Q: What does DFT (r2SCAN) give for the Zr-Ag-Au compound Zr2AgAu (Pmma, no. 51)?
A: The volume is 19.9 Å³ per atom.

Q: What does DFT (r2SCAN) give for ScMg3Pd6 (P21/m)?
A: The volume is 15.8 Å³ per atom.